Task: estimate the HSE06 result for ScPt₅Zn₄ (P4/mmm).
Answer: density of states within about 0.2 eV of the Fermi energy 0.243 states/eV per atom

Q: What does r2SCAN+SOC give for the (100) surface of CaSc2Pd2 (P4/mbm) (3.9 Å film)?
A: The density of states within about 0.2 eV of the Fermi energy is 1.045 states/eV per atom.

Task: estimate the r2SCAN+D4 result for a (112̄0)-oriented surface of Mg₂BiN (R3̄m) (t_film = 9.9 Å).
Answer: density of states within about 0.2 eV of the Fermi energy 0.341 states/eV per atom

Task: estimate the HSE06 result for a (010)-oriented surface of Y₃RhPd₂In₂Sn (Amm2) (t_film = 6.6 Å).
Answer: density of states within about 0.2 eV of the Fermi energy 0.441 states/eV per atom

Q: What does vdW-DF give for Nb3WCN3 (P3m1)?
A: The density of states within about 0.2 eV of the Fermi energy is 0.190 states/eV per atom.

Task: estimate the HSE06 result for a (100)-oriented surface of CaPtGeSi₂ (I4mm) (t_film = 8.5 Å) (remark: doubtful).
Answer: density of states within about 0.2 eV of the Fermi energy 0.261 states/eV per atom

Task: estimate the PBEsol result for a (100)-oriented surface of AuCuZn₂ (Pmmn) (t_film = 8.8 Å) (remark: doubtful).
Answer: density of states within about 0.2 eV of the Fermi energy 0.393 states/eV per atom

Task: estimate the HSE06 result for CsCl-type LaAg (Pm3̄m).
Answer: density of states within about 0.2 eV of the Fermi energy 0.632 states/eV per atom and ⟨vF⟩ 6.671 10⁵ m/s

Task: estimate the PBEsol result for a (101̄0)-oriented surface of Mn₂ZnC (P6₃/mmc) (t_film = 7.3 Å).
Answer: density of states within about 0.2 eV of the Fermi energy 0.674 states/eV per atom and largest single-site spin moment (m_max) 2.671 Bohr magnetons

Task: estimate the r²SCAN result for a (110)-oriented surface of Ta₅Mn₄Fe (P4/mmm) (t_film = 4.3 Å).
Answer: density of states within about 0.2 eV of the Fermi energy 0.951 states/eV per atom and largest single-site spin moment (m_max) 2.774 Bohr magnetons

Q: What does r2SCAN+SOC give for the (110) surface of Ta5Mo (P4/mmm) (6.9 Å film)?
A: The density of states within about 0.2 eV of the Fermi energy is 1.197 states/eV per atom.

Q: What does LDA give for the (001) surface of NiCuAl (Cmcm) (9.5 Å film)?
A: The density of states within about 0.2 eV of the Fermi energy is 0.435 states/eV per atom.